First-principles data

Crystal; Symmetry; System; Theory; Remark; Result
near-interface V_N in a pseudomorphic Al0.5Ga0.5N/GaN(0001) heterostructure; -; 6.1-Å depth in GaN relative to interface 2, (000-1) (N-polar) GaN face adjoining Al0.5Ga0.5N, bonded to 4 Ga atoms; TASK; "one site in one model; a metastable level in HSE06; the same calculation in HSE06 missed its lab check"; Fermi level position above the GaN VBM where the stable charge state changes between +3 and +2 0.06 eV
N_O near the a-HfO2/a-InGa3Zn2O8 interface; -; 1.5 Å into the amorphous InGa3Zn2O8 from interface 1, at a site bonded to 2 Ga + 1 Hf, Fermi level at the VBM of amorphous InGa3Zn2O8, against N2 molecules and O2 molecules; DFT-HSE06; "one site in one model; a nearby site is lower; a lower state of another sort isn't counted; includes a wider rearrangement of the stack; not converged with the cell's size; an unsure charge correction; not checked against measurements"; defect formation energy E_f for q = +3 -3.84 eV
O-covered Ir(111) (0.25 ML, fcc sites, 2×2); -; "surface O atom (bonded to Ir, and to W of the adsorbate; 0.8 Å above the adsorbate-free surface's top heavy atom) beside intact adsorbed WOCl4, surface coverage 0.98 nm⁻²"; r2SCAN ΔSCF on r2SCAN+rVV10 geometries; "its lab check passed, but had no case like this; partly dissociated, with a bond stretched by over 18%; at best metastable, as a reacted form is lower; a bond of the surface opens"; O 1s BE (vs. E_F, one-point calibration to experiment) 529.97 eV
amorphous mixed oxide of indium, gallium and zinc in the atomic proportions 1:3:6; -; Ga atom (bonded to 4 O at 1.84 to 1.88 Å), undefected host, quenched structure no. 6; DFT-r2SCAN; "such values missed their lab check; a learned potential made the glass; the sign means little, as η is near 1"; "gallium-71 quadrupolar coupling C_Q 13.9 MHz; EFG asymmetry parameter η 0.95"
(100) surface of Si0.5Ge0.5, reconstructed p(2×2) with buckled dimers and initially bare, after adsorbing 8.2 Br per square nanometre; -; removal of one surface atom as SiBr2(g), 1.23 nm² slab cell; r2SCAN+rVV10; "not checked against measurements; a rebuilt layer, which a real surface needn't reach; an upper bound; one random arrangement of the alloy"; lowest-energy removal cost among the sites examined, any ligands taken off the surface 3.03 eV
hydrogen-occupied oxygen vacancy (one H) in a-In-Ga-Sn-O, metal atomic ratio In:Ga:Sn = 4:1:1; -; -; HISS; "a learned potential made the glass; not checked against measurements"; "standard deviation among sites of the energy per H to fill the vacancy from gaseous H2, empty vacancy at q = 0, filled vacancy at q = +1, Fermi level at the conduction band edge 0.50 eV; standard deviation among sites of the energy per H to fill the vacancy from gaseous H2, empty vacancy at q = +2, filled vacancy at q = +1, Fermi level at the conduction band edge 0.51 eV"
single Co adatom on Co(0001) with 25% of the surface-layer atoms replaced by Ga; -; -; RPBE; the added element's arrangement is assumed; "shortest distance to an Co atom at the transition state of the lowest-barrier hop 2.16 Å; transition-state height above the clean surface's topmost atom, for the lowest-barrier hop 1.42 Å; Bader charge at the saddle point for the most favorable hop 0.06 e; size of the adatom's Hirshfeld spin moment at the activated state of the easiest hop 2.01 Bohr magnetons"
Si₂Ge≡Ge• centre near the SiO2/relaxed Si0.25Ge0.75(001) interface; -; 0.9 Å into the Si0.25Ge0.75 from interface 1, total charge 0, reaction: Ge-H + H′2 → Ge-H′ + HH′; r2SCAN+rVV10; "one path at one site in one model; the products have a lower arrangement; the same calculation in HSE06 missed its lab check"; energy of the final state with respect to the neutral passivated site alone and a free H2 molecule 0.62 eV
missing O atom near the interface of amorphous ZrO2 with amorphous SiO2; -; interface 2, depth 0.6 Å into a-ZrO2, CN(Si) = 1, CN(Zr) = 2; DFT-HSE06; "one site in one model; the glass itself may hold the carrier; includes a wider rearrangement of the stack; not converged with the cell's size; this method missed its lab check"; "ε_vert(-1→0) − E_VBM(a-ZrO2) 3.62 eV; Franck-Condon relaxation energy in charge state 0 after the vertical transition from -1 1.13 eV; mass-weighted displacement ΔQ between charge states 0 and -1 3.0 amu^½ Å"
zinc blende Al0.67Sc0.33N co-doped with 4.17% Ca and 4.17% Ti on the cation sites; -; zero stress, one Al28Sc16Ti2Ca2N48 special quasirandom structure (SQS); HSE06 on r2SCAN+rVV10 geometries; not checked against measurements; energy above the wurtzite phase 122.8 meV per formula unit
2H-aluminium nitride; -; O(N)-C(N), charge +1, spin 1/2, about C1 symmetry, nucleus: Al with 2 N at 1.86 to 1.87 Å, 1 C at 1.91 Å and 1 O at 1.96 Å, 1.91 Å from the atom with the most spin; r2SCAN on HSE06 geometries; -; "²⁷Al C_Q 15.5 MHz; Voronoi spin population of the atom 0.000 electrons"
gas-phase dissociation Nb(iPr)F4 → Nb(iPr)F3 + F; -; -; r2SCAN-D4//ωB97X-D3(BJ); not checked against measurements; 0 K bond dissociation energy 5.59 eV
the reaction Rh(cyclo[C(CH2)CHCHCHCH])(chd)* → Rh(chd)* + cyclo[C(CH2)CHCHCHCH]* on Rh(100); -; chd: 1,3-cyclohexadiene; RPBE//rev-vdW-DF2; an adsorbate's ring lies on the surface, and has nearly left its metal; intrinsic activation energy of the surface step, from the adsorbed reactant 0.21 eV
the reaction Zr(CH3O)(CH3)* → Zr(CH3)* + CH3O* on Si-terminated ZrSi2(021) (axes c < a < b); -; -; rev-vdW-DF2; this method puts whole depositions too far uphill; reaction energy for separately adsorbed reactants and products 0.15 eV
the aqueous cleavage of the Ga-O bond of GaCl2(H2O)-OGa(OH)2(H2O) (a cluster model of Ga2O3) by H3PO4; -; 3 further explicit waters, etchant at 1 mol/L, a path on which the metal first binds the new group; r2SCAN-D4/SMD//B3LYP-D4; "this method missed its lab check; a structure keeps a stray imaginary mode; includes the metal's uptake of water; the metal may hold too few waters; forms with a further bridge, which can be much lower, were left out"; ΔG(INT) relative to isolated reactants (bond unbroken, new metal-bound group other than H₂O, T = 25 °C) -39.4 kJ mol⁻¹
reaction Ni(tmeda)(C2H4)Cl* → Ni(tmeda)Cl* + C2H4* on Al-terminated Ni2Al3(10-11); -; tmeda: tetramethylethylenediamine; harmonic transition-state theory on optB88-vdW//rev-vdW-DF2; "the same calculation in rev-vdW-DF2 missed its lab check on barriers; the saddle has no imaginary mode on a rigid slab"; "log10 of the rate constant of the forward reaction in s⁻¹ at 200 °C 12.8; log10 of the rate constant of the forward reaction in s⁻¹ at 300 °C 12.8; log10 of the rate constant of the forward reaction in s⁻¹ at 400 °C 12.7; common logarithm of the rate constant of the back reaction in s⁻¹ per site, at 300 °C and unit coverages -4.2"
short-circuited NiSi2(111)/Ga0.67Sc0.33N(0001)/NiSi2(111) capacitor with a wurtzite film and Si-terminated electrodes; -; 8 cation planes, zigzag-chain ordering, coherently strained CaF2-structure NiSi2, abrupt single-domain; PBEsol with a finer k-mesh on r2SCAN+rVV10 geometries; the same calculation in HSE06 missed its lab check; "electron Schottky barrier height with polarization pointing away from the interface 1.50 eV; Φ_n (P pointing toward the interface) 1.38 eV; p-type SBH (polarization away from the interface) 1.54 eV; hole barrier height for polarization directed toward the interface 1.66 eV"
reaction Ta(HN(CH3)2)(N(CH3)2)4(NH)* → Ta(N(CH3)2)4(NH)* + HN(CH3)2* on N-terminated ε-TaN(10-11); -; -; harmonic transition-state theory on optB88-vdW//rev-vdW-DF2; the same calculation in rev-vdW-DF2 missed its lab check on barriers; "log10 of the rate constant of the forward reaction in s⁻¹ at 200 °C 12.4; log10 of the rate constant of the forward reaction in s⁻¹ at 300 °C 12.6; log10 of the rate constant of the forward reaction in s⁻¹ at 400 °C 12.8; common logarithm of the rate constant of the back reaction in s⁻¹ per site, at 300 °C and unit coverages -15.1"
dissociation of Mo(HBr)NBr2* into MoNBr2* and HBr* on Mo/N-terminated β-Mo2N(001); -; -; RPBE//rev-vdW-DF2; "this method puts whole depositions too far uphill; a bond is so stretched that an adsorbate may be little more than its pieces"; reaction energy for separately adsorbed reactants and products -0.18 eV
monoclinic hafnium dioxide; No. 14; Ir(Hf), charge 0, spin 1/2, about C1 symmetry, nucleus: O with 1 Ir at 2.13 Å and 3 Hf at 2.17 to 2.32 Å, 2.13 Å from the atom with the most spin; DFT-HSE06; -; "principal component of A(¹⁷O) with the smallest absolute value -2.09 MHz; ¹⁷O A-tensor eigenvalue of intermediate magnitude -3.23 MHz; principal component of A(¹⁷O) with the largest absolute value -12.9 MHz; core spin-polarisation contribution to A_iso(¹⁷O) 1.54 MHz"
clean (110) surface of GaAs; -; "surface As atom (bonded to 3 Ga, and to F of the adsorbate; 0.4 Å below the adsorbate-free surface's top heavy atom) beside reacted F2 (split into F (on As) and F (on Ga)), surface coverage 0.74 nm⁻²"; PBEsol ΔSCF on r2SCAN+rVV10 geometries; "its lab check passed, but had no case like this; its calibration, in a metal, may not carry over; other products may be lower"; binding energy E_b of the arsenic 3d5/2 level with respect to the vacuum level of the surface without adsorbates (calibrated to one measured line) 46.96 eV
the reaction H2O* → OH* + H* on Ru(10-15) precovered with 1.8 PhEt per nm²; -; 1.69 nm² cell, PhEt: ethylbenzene; RPBE//rev-vdW-DF2; any barrier to entering the layer is left out; transition-state level on the energy profile, with the gas-phase reactant as zero 0.41 eV
amorphous indium gallium oxide with an atomic In:Ga ratio of 1:2; -; Ga atom (bonded to 4 O at 1.81 to 1.92 Å) (the lower in coupling of 2 such), undefected host, quenched structure no. 6; HSE06 on r2SCAN geometries; "such values missed their lab check; a learned potential made the glass"; gallium-71 quadrupolar coupling C_Q 20.5 MHz
amorphous SiO2 surface model (OH coverage = 4.1 nm⁻²); -; band of the wag of CH2 bonded to C and N (2 modes per cell) at the reacting site after the step O-H* + SiMe3(NC4H8) → O-SiMe2(NC4H8)* + CH4, 1.5 nm² per periodic cell; r2SCAN+rVV10; "not checked against measurements; one small patch, and a learned potential made the glass; the product may have lower forms"; IR intensity per cell with the field normal to the surface 0.1 km/mol